Calculated properties

Q: What does PBEsol + Boltzmann transport with a constant relaxation time give for L21 MgNi₂Sn (relaxed using the r2SCAN functional) (remark: the same calculation in r2SCAN missed its lab check on Hall coefficients for a constant mean free path)?
A: The low-field Hall coefficient R_0 at T = 295 K is 0.335 ×10⁻¹⁰ m³/C.

Q: What does r2SCAN on HSE06 geometries give for Cu_Si in Si (charge +1, spin 1, about C3v symmetry, nucleus: Si with 4 Si at 2.35 to 2.36 Å, 5.94 Å from the atom with the most spin, mean of 6 alike) (remark: the ground state is unsure; the isotropic part lacks core polarization)?
A: The isotropic ²⁹Si hyperfine parameter A_iso is -7.90 MHz and the silicon-29 dipolar hyperfine coupling constant (A∥ − A_iso)/2 is -2.22 MHz.

Task: estimate the HSE06 ΔSCF on r2SCAN+rVV10 geometries result for an O atom (in HO2; bonded to H and O) of reacted O3 (split into OH (with H from the slab, on Si) and HO2 (with H from the slab, on Si)) on 4H-SiC(0001), with one H on each top Si atom (coverage 1.02 per nm²) (remark: other products may be lower; less sure, as electrons probably drifted into a level that the hole pulls down).
Answer: BE(O 1s) relative to E_vac of the surface prior to adsorption (single-line experimental calibration) 538.81 eV

Task: estimate the HSE06 hybrid DFT result for charge-compensated Y/Ce co-doped polar orthorhombic Hf₀.₅Zr₀.₅O₂ (Pca2_1) with Y on 12.5% and Ce on 6.25% of cation sites and vacancies on 3.12% of O sites (mechanically free, single Hf₁₃Zr₁₃Y₄Ce₂O₆₂ SQS, monodomain, long axis as 1, polarization as 3, sign of P taken from the fluorite reference) (remark: not checked against measurements; the polar phase is strongly distorted; a more distorted form of the stress-free polar phase is lower; functionals disagree widely).
Answer: piezoelectric coefficient d33 -0.4 pm/V and effective thin-film piezoelectric constant d33,f, clamped in plane, along c -0.44 pm/V

Task: estimate the optB88-vdW//r2SCAN+rVV10 result for the reaction [C5H7O2]* + Mo(C6H6)2 → [C5H7O2]Mo(C6H6)* + C6H6 at a full inhibitor layer of acetylacetone (enol) (bound by Hacac → C5H7O2* + ½ H2; 3.4 per nm²), less one molecule per cell, on bare TiN(100) (1.78 nm² cell) (remark: not checked against measurements; a structure isn't fully relaxed; the top may be a constrained point on the way into the layer).
Answer: apparent activation energy relative to the separated reactants 1.06 eV

Task: estimate the ωB97M-V//ωB97X-D3(BJ) result for the gas-phase dissociation CHFCl2⁺ → CFCl2⁺ + H (remark: not checked against measurements).
Answer: energy change on dissociation at 0 K 0.96 eV

Q: What does RPBE//rev-vdW-DF2 give for *Mo(NH)I₂ + *H → *Mo(NH)I + *HI over Mo/N-terminated β-phase Mo₂N(001) (remark: the program warned about an electronic state; only an estimate, as no saddle converged)?
A: The activation energy relative to the separately adsorbed reactants is 2.30 eV.

Task: estimate the r2SCAN+rVV10 result for monoclinic P21/c Hf₀.₅Zr₀.₅O₂ co-doped with Sc (6.25%) and Ta (6.25%) on the cation sublattice (fully relaxed Hf₁₄Zr₁₄Sc₂Ta₂O₆₄ supercell, one special quasi-random structure).
Answer: effective coordination number of Sc 6.5, mean bond length around Sc 2.146 Å, effective coordination number of Hf 6.7, mean bond length around Hf 2.126 Å, effective coordination number of Zr 6.7 and mean bond length around Zr 2.138 Å

Task: estimate the r2SCAN meta-GGA result for a Zn atom (bonded to 4 O; 3.17 Å from the defect) at an O vacancy (charge +2; the missing O was bonded to 2 In, 1 Ga and 1 Zn; nearest metals Zn at 2.0 Å, Ga at 2.4 Å, In at 2.4 Å, In at 2.4 Å and Zn at 3.2 Å) in amorphous 2:1:2 indium-gallium-zinc oxide (remark: such values missed their lab check; a learned potential made the glass; includes a lasting rearrangement of the glass).
Answer: ⁶⁷Zn C_Q 28.2 MHz and quadrupolar asymmetry 0.33

Q: What does PBEsol on HSE06 geometries give for the mean line of the regular Ge atoms inside the Si0.75Ge0.25 in a stack of SiO₂/Si₀.₇₅Ge₀.₂₅(001) stack with the Si₀.₇₅Ge₀.₂₅ coherently strained to silicon (remark: one small model of the interface; the alloy is an ordered stand-in)?
A: The site-to-site standard deviation of the initial-state Ge 2p binding energy shift is 0.03 eV.

Task: estimate the r2SCAN meta-GGA result for GaN (P63mc) (wurtzite structure, under a constant hydrostatic pressure of 4 GPa, in shear on (0001) along [1-100], other stresses relaxed, stress and strain counted from the hydrostatic state).
Answer: Cauchy shear stress at 21% shear strain 17.1 GPa, Cauchy shear stress at 24.5% shear strain 18.8 GPa, Cauchy shear stress at 28% shear strain 20.1 GPa, Cauchy shear stress at 31.5% shear strain 21.0 GPa, Cauchy shear stress at 33% shear strain 21.1 GPa and Cauchy shear stress at 35% shear strain 20.9 GPa

Q: What does r2SCAN+rVV10//rev-vdW-DF2 give for the reaction Ir(Cp)* + O* → Ir(cyclo[CCHCHCHCH])* + OH* on Ir(211) (remark: the same calculation in rev-vdW-DF2 missed its lab check)?
A: The activation energy relative to the separately adsorbed reactants is 1.12 eV.

Task: estimate the scalar-relativistic ωB97M-V result for an isolated pair of neutral Te atoms (lowest electronic state found, relative to the separate atoms) (remark: not checked against measurements).
Answer: interaction energy ΔE_int at 2.4 Å -2.489 eV

Task: estimate the r2SCAN+rVV10 result for the reaction [C2H3O2]* + Ru(acac)3 → acac* + [C2H3O2]Ru(acac)2 (Ru(acac)3 = tris(acetylacetonato)ruthenium) at a full inhibitor layer of acetic acid (bound by AcOH + OH* → C2H3O2* + H2O; 3.4 per nm²) on a-SiO₂ with an OH site density of 4.1 sites/nm² (surface cell area 1.45 nm²) (remark: not checked against measurements; from a constrained structure, not a true saddle; one patch of a glass that a learned potential made; the slab has a lower form).
Answer: apparent activation energy relative to the separated reactants 1.08 eV

Task: estimate the rev-vdW-DF2 result for CHCHC(C)O on Mo(321).
Answer: d(C_ads–Mo_surf), shortest 2.04 Å, d(O_ads–Mo_surf), shortest 2.16 Å, d(H_ads–Mo_surf), shortest 2.08 Å, longest carbon-carbon bond length in the adsorbate 1.47 Å, d(C–O) in the adsorbate 1.39 Å and length of the longest C-H bond within the adsorbed species 1.14 Å

Task: estimate the PBE0-D3(BJ)//ωB97X-D3(BJ) result for the gas-phase dissociative electron attachment e⁻ + SnMeF → SnMe⁻ + F (remark: not checked against measurements).
Answer: thermodynamic threshold energy at 0 K 4.02 eV

Task: estimate the ωB97M-V/SMD//B3LYP-D4 with 12 explicit outer waters result for the ligand exchange [Zr(C₂H₃O₂)(OH)₃(H₂O)₂] + C₂H₄O₂ → [Zr(C₂H₃O₂)₂(OH)₂(H₂O)] + 2 H₂O in water (ligand, in any protonation state: acetate) (remark: not checked against measurements, and ωB97M-V/SMD's mean absolute error on binding constants is 1.8 log units).
Answer: log10 equilibrium constant (25 °C) 2.7 and standard Gibbs free energy of reaction at 25 °C -15.6 kJ/mol

Task: estimate the transition-state theory on HSE06-D3(BJ)//r2SCAN+rVV10 result for the reaction MoCl5 → MoCl4* + Cl* at a full inhibitor layer of butanethiol (bound by BuSH + OH* → C4H9S* + H2O; 2.7 per nm²), less one molecule per cell, on amorphous TiO2 with 4.1 OH per nm² (1.46 nm² cell, gas at 10 Pa) (remark: not checked against measurements; from a constrained structure, not a true saddle; one patch of a glass that a learned potential made; the product can fall back, so it assumes a further step that takes 1 s; the top may be a constrained point on the way into the layer; with estimated vibrations).
Answer: log10 of the site-normalised net rate (s⁻¹) at 250 °C, parallel reactions not considered -0.6, log10 of the site-normalised net rate (s⁻¹) at 400 °C, parallel reactions not considered -0.9 and log10 of the site-normalised net rate (s⁻¹) at 550 °C, parallel reactions not considered -3.1

Q: What does r2SCAN meta-GGA give for an O atom (bonded to 3 In and 1 Zn; 3.37 Å from the defect) at an O vacancy holding one H (charge +1; as H on metal; the missing O was bonded to 4 In; nearest metals In at 2.1 Å, In at 2.2 Å, In at 2.8 Å, Zn at 3.2 Å and In at 3.2 Å) in amorphous In-Zn-O with In:Zn = 1:1 (remark: such values missed their lab check; a learned potential made the glass; includes a lasting rearrangement of the glass)?
A: The ¹⁷O NMR quadrupolar coupling parameter C_Q is -2.47 MHz and the quadrupolar asymmetry is 0.03.

Q: What does HSE06 hybrid DFT give for a Ge dangling bond bonded to two Si atoms and one Ge atom near the interface between SiO₂ and fully relaxed Si₀.₂₅Ge₀.₇₅(001) (1.4 Å into the Si0.25Ge0.75 from interface 1, total charge +1, reaction: Ge-H + H on an anion → bare Ge + H2) (remark: one path at one site in one model; this method missed its lab check)?
A: The ΔE of the transition state vs. lone neutral DB, free H₂ and one hole at E_VBM(Si₀.₂₅Ge₀.₇₅) is 0.59 eV and the final-state energy relative to the isolated neutral dangling bond, gas-phase H₂ and a hole at the Si₀.₂₅Ge₀.₇₅ VBM is 0.17 eV.

Q: What does LC-ωPBE-D3(BJ)/SMD//B3LYP-D4 give for the aqueous cleavage of the In-O bond of In(OH)2(H2O)-OZn(OH)(H2O)2 (a cluster model of an oxide of In, Ga, Zn or Sn, such as IGZO or ITO) by HF2⁻ (pathway with the entering group first bound to the metal, at 1 M etchant with 3 more explicit waters) (remark: this method missed its lab check; includes the metal's uptake of water; the metal may hold too few waters; forms with a further bridge, which can be much lower, were left out)?
A: The IM3 free energy (ΔG) measured from the separate reactants at 25 °C with a new group other than water attached to the metal before bond cleavage is -14.4 kJ/mol, the ΔG(TS4) vs. separated reactants (In–O cleavage, 25 °C) is -10.1 kJ/mol and the Gibbs energy ΔG of the post-reactive complex relative to the reactants at infinite separation (25 °C) is -16.0 kJ/mol.

Q: What does r2SCAN meta-GGA give for Al impurity at the Σ5 (310)[001] symmetric tilt grain boundary in face-centered cubic Rh (most favorable segregation site, 1 solute per 0.91 nm²)?
A: The minimum Al-Rh distance from the solute is 2.42 Å, the Bader charge on the Al solute atom is 2.11 e and the volume of the Voronoi polyhedron around the Al solute is 13.9 Å^3.

Q: What does r2SCAN meta-GGA give for BaPd₅ (P6/mmm, No. 191) (relaxed using the r2SCAN functional)?
A: The Fermi velocity averaged over the Fermi surface is 4.06 ×10⁵ m/s.

Q: What does r2SCAN+rVV10 give for the band of the rock of CH3 bonded to Si (mixed with the rock of NH2 bonded to Al; the 2nd highest in wavenumber of 3 such; 2 modes per cell) at the reacting site after the step N-H* + SiMe3(NMe2) → N-SiMe3* + HNMe2 on AlN(101̄0) slab with a single H adsorbed on every top-layer N and a single NH₂ on every top-layer Al (0.9 nm² surface cell) (remark: the product may have lower forms)?
A: The lowest harmonic normal-mode frequency within the band is 752 1/cm, the ν̃_harm of the band's highest-wavenumber component is 765 1/cm, the vibrational wavenumber (harmonic, probing field normal to the surface) is 759 1/cm and the IR frequency in the harmonic approximation, with the E-field along the surface is 753 1/cm.

Task: estimate the LAK on r2SCAN geometries result for an O atom (bonded to 2 In and 1 Zn; 3.59 Å from the defect) at an O vacancy holding one H (charge +1; as H on metal; the missing O was bonded to 2 Ga and 1 Zn; nearest metals Zn at 2.0 Å, Ga at 2.5 Å, Ga at 3.3 Å, In at 3.6 Å and In at 3.7 Å) in low-density a-InGaZnO₄ model with ρ = 4.75 g·cm⁻³ (remark: such values missed their lab check; a learned potential made the glass; includes a lasting rearrangement of the glass).
Answer: ¹⁷O NMR quadrupolar coupling parameter C_Q 5.03 MHz

Q: What does LAK with a full core hole on r2SCAN geometries give for an O atom (neighbours Ga at 1.85 Å (which has 4 O), Zn at 1.90 Å (4 O), Ga at 1.90 Å (4 O)) in amorphous 1:3:6 indium-gallium-zinc oxide (pristine structure from quench run 4, 1 eV line broadening, absolute energy scale set by the measured peak of ZnO) (remark: such values missed their lab check; a learned potential made the glass)?
A: The photon energy at which the O K-edge absorption cross section first reaches 0.25 Mb is 532.59 eV, the E_centroid (O K-edge XAS, 528–548 eV) is 538.78 eV, the 1st peak energy in O K-XANES (of 3 peaks) is 534.1 eV, the O K-edge XAS peak position (peak 2 of 3) is 536.2 eV and the O K-edge photoabsorption peak location (no. 3 of 3) is 538.8 eV.

Task: estimate the HSE06 on r2SCAN geometries result for a Ga atom (neighbours O at 1.87, 1.88 and 1.88 Å; H at 1.66 Å; nearest metal Zn at 2.90 Å; 1.66 Å from the defect) at an O vacancy holding one H (charge 0; as H on metal; the missing O was bonded to 2 Ga and 1 Zn; nearest metals Ga at 1.7 Å, Ga at 2.1 Å, Zn at 2.2 Å, Ga at 3.1 Å and Ga at 3.3 Å) in amorphous Ga-Zn-O with Ga:Zn = 2:1 (remark: a learned potential made the glass; it may ionize in a larger cell; this form is never the stable one in HSE06).
Answer: integrated s spin density within the atom's PAW sphere -0.003 electrons, p-projected spin density integrated over the atomic PAW sphere 0.000 electrons and on-site d spin population (PAW sphere) 0.004 electrons

Q: What does r2SCAN meta-GGA give for an O atom (neighbours Ga at 1.81 Å (which has 4 O), Ga at 1.87 Å (4 O), Ga at 1.91 Å (4 O); 2.42 Å from the defect) at an O vacancy (charge +2; the missing O was bonded to 2 In and 2 Ga; nearest metals Ga at 2.3 Å, In at 2.3 Å, Ga at 2.6 Å, In at 2.6 Å and In at 3.4 Å) in amorphous In-Ga-Zn oxide (In:Ga:Zn = 4:2:3) (remark: not checked against measurements; a learned potential made the glass; without the cell's charged background, about 0.2 eV higher per unit of positive charge; with the core hole its sign may differ)?
A: The initial-state ΔBE(O 1s) vs. the O mean in the defect-free film is 1.12 eV and the O 1s binding energy shift without final-state effects, relative to the same atom in the absence of the defect is 0.77 eV.

Task: estimate the CCSD(T)//ωB97X-D3(BJ) result for gaseous BF2(OH2) (name: aquadifluoroboron) (remark: not checked against measurements).
Answer: VIE 8.11 eV, adiabatic ionization energy (AIE) 5.70 eV, adiabatic EA with the anion optimized to a complex of weakly interacting fragments 1.59 eV and vertical detachment energy of the anion (weakly bound fragments) 2.36 eV

Task: estimate the r2SCAN meta-GGA result for a Ga atom (bonded to 5 O; 2.89 Å from the defect) at an O vacancy holding two H (charge +2; as one H on metal and a hydroxyl; the missing O was bonded to 3 Ga; nearest metals Ga at 1.8 Å, Ga at 1.8 Å, Ga at 2.6 Å, Ga at 3.1 Å and Ga at 3.5 Å) in amorphous Ga2O3 (remark: not checked against measurements; a learned potential made the glass; without the cell's charged background, about 0.2 eV higher per unit of positive charge; with the core hole its sign may differ).
Answer: initial-state ΔBE(Ga 1s) vs. the Ga mean in the defect-free film -0.12 eV and Ga 1s binding energy shift without final-state effects, relative to the same atom in the absence of the defect 0.12 eV

Task: estimate the ωB97M-V//r2SCAN+rVV10 result for the reaction Si2H6(g) + Cl* → SiH3* + SiH3Cl(g) (exchange with a surface group; the two bonds swap partners) at a surface Ge atom next to Si on chlorine-passivated silicon (001) surface with 2×1 periodicity (2.36 nm² supercell) (remark: not checked against measurements).
Answer: precursor-state adsorption energy before reaction (negative = bound) -0.28 eV, overall reaction energy, from separated reactants to separated products -0.80 eV and reaction energy excluding product desorption (separated reactants to adsorbed products) -0.84 eV

Q: What does rev-vdW-DF2 give for Al(CH₃)* → Al* + CH₃* on Ru(0001) (remark: this method missed its lab check)?
A: The activation energy from the adsorbed reactant is 0.79 eV.